Simulation summary

PBEsol + Landauer transport predicts that Ni substituting for Al at the Σ5 (210)[001] symmetric tilt grain boundary in L12 Al3Sc (0.89 solute atoms per nm²) (remark: the same calculation in r2SCAN missed its lab check on pure metals' clean boundaries; may not be converged) has a specific resistance added to the clean boundary's of 0.39 fΩ m², a specific resistance of 1.87 fΩ m², a mean electron reflection probability of 52.0 % and a Landauer conductance per area of 0.2776 ×10¹⁵ S/m². LAK + Landauer transport predicts that Ti at the Σ7 (21-30)[0001] symmetric tilt grain boundary in hcp Ru (substituting for Ru, 3.28 solute atoms per nm²) (remark: the same calculation in r2SCAN missed its lab check on pure metals' clean boundaries; may not be converged) has a specific resistance added to the clean boundary's of 0.128 fΩ m², a specific resistance of 0.706 fΩ m², a mean electron reflection probability of 50.9 % and a Landauer conductance per area of 0.7202 ×10¹⁵ S/m². LAK + Landauer transport gives asymmetric coincidence-site-lattice GB in bcc Mo, Σ = 75, 52.2°, (3 -4 0)/(2 -11 10), with C interstitial (site no. 102 of 140 in order of increasing energy from a machine-learning potential, 0.67 solutes per nm²) (remark: the same calculation in r2SCAN missed its lab check on pure metals' clean boundaries) a specific resistance added to the clean boundary's of 0.063 fΩ m², a specific resistance of 1.06 fΩ m², a mean electron reflection probability (incident from the (3 -4 0) grain) of 55.0 %, a mean electron reflection probability (incident from the (2 -11 10) grain) of 54.3 % and a Landauer conductance per area of 0.5150 ×10¹⁵ S/m². PBEsol + Landauer transport gives C at the Σ7 (111) twist grain boundary in fcc Cu (interstitial, 2.58 solute atoms/nm²) (remark: the same calculation in r2SCAN missed its lab check on pure metals' clean boundaries; the solute changed the boundary's structure; may not be converged) a specific resistance added to the clean boundary's of 0.281 fΩ m², a specific resistance of 0.387 fΩ m², a mean electron reflection probability of 30.1 % and a Landauer conductance per area of 0.7777 ×10¹⁵ S/m². LAK + Landauer transport gives S substituting for Al at the Σ5 (210)[001] symmetric tilt grain boundary in CsCl-type NiAl (5.45 solute atoms per nm²) (remark: the same calculation in r2SCAN missed its lab check on pure metals' clean boundaries; may not be converged) a specific resistance added to the clean boundary's of 0.176 fΩ m², a specific resistance of 1.03 fΩ m², a mean electron reflection probability of 51.0 % and a Landauer conductance per area of 0.4968 ×10¹⁵ S/m². LAK + Landauer transport predicts that the MnP-type NiSi (110) twin boundary with W in place of Ni (number of solute atoms per unit GB area = 2.94 nm⁻²) (remark: the same calculation in r2SCAN missed its lab check on pure metals' clean boundaries; may not be converged) has a specific resistance added to the clean boundary's of 0.72 fΩ m², a specific resistance of 1.91 fΩ m², a mean electron reflection probability of 53.4 % and a Landauer conductance per area of 0.2796 ×10¹⁵ S/m². r²SCAN + Landauer transport predicts that N at the Σ5 (310)[001] symmetric tilt grain boundary in fcc Ir (interstitial, 4.28 solute atoms per nm²) (remark: this method missed its lab check on pure metals' clean boundaries; the solute changed the boundary's structure; the functionals differ widely on the added resistance; may not be converged) has a specific resistance added to the clean boundary's of -0.018 fΩ m², a specific resistance of 0.771 fΩ m², a mean electron reflection probability of 61.2 % and a Landauer conductance per area of 0.7930 ×10¹⁵ S/m². PBEsol + Landauer transport predicts that an interstitial boron impurity at a Σ5 [001](310) symmetric tilt boundary in RuAl (CsCl structure) (number of solute atoms per unit GB area = 1.18 nm⁻²) (remark: the same calculation in r2SCAN missed its lab check on pure metals' clean boundaries; may not be converged) has a specific resistance added to the clean boundary's of -0.34 fΩ m², a specific resistance of 1.90 fΩ m², a mean electron reflection probability of 71.4 % and a Landauer conductance per area of 0.3753 ×10¹⁵ S/m².